Q: What does PBEsol give for orthorhombic CsKS [Pnma]?
A: The enthalpy of formation is -1.08 eV/atom.

Q: What does r2SCAN give for Ti at the Cr position (6-fold site) in η-carbide Nb3Cr3C (1 in 12)?
A: The substitution energy E_sub is -0.08 eV.

Task: estimate the r2SCAN-L result for a neutral Ga monovacancy in cubic MgGa3 [Pm-3m] (32-atom cell) (remark: doubtful).
Answer: density of states N(E) averaged over approximately E_F ± 0.4 eV 0.399 states/eV per atom

Task: estimate the PBEsol result for SrGd2Al2O7 [I4/mmm].
Answer: theoretical largest energy gap near the Fermi level 2.677 eV and theoretical HOMO-LUMO gap 2.677 eV

Task: estimate the MACE-MPA-0+D3(BJ) (machine-learned potential) result for a sheet of trigonal GaAlSeS [P-3m1] (1 layer).
Answer: enthalpy of formation -0.65 eV/atom

Q: What does SevenNet-0 (machine-learned potential) give for the monoclinic Li2CaI4 (110) surface [C2/m] (13.0 Å film)?
A: The surface energy is 0.14 J/m^2.

Q: What does r2SCAN give for monoclinic In2Al2P3Sb [Cm]?
A: The lattice constant a is 7.127 Å, the lattice constant b is 4.116 Å, the unit cell dimension c is 13.85 Å, the calculated density is 4.133 g cm⁻³, the average nearest-neighbor distance ⟨d_NN⟩ is 2.482 Å and the mean nearest-neighbour (NN) distance of antimony for a coordination number of 4 is 2.688 Å.

Task: estimate the PBEsol result for the rhombohedral Sc5C (11-20) surface [R-3m] (9.8 Å film).
Answer: surface energy 1.54 J/m^2